Calculated properties

Ru(C6H6)(tmm) adsorbed on Ru(0001), tmm: trimethylenemethane
functional: optB88-vdW//rev-vdW-DF2
remark: the same calculation in rev-vdW-DF2 missed its lab check on binding energies
harmonic free energy of adsorption at 10 Pa (200 °C): -0.42 eV
harmonic free energy of adsorption at 10 Pa (300 °C): -0.17 eV
harmonic free energy of adsorption at 10 Pa (400 °C): 0.08 eV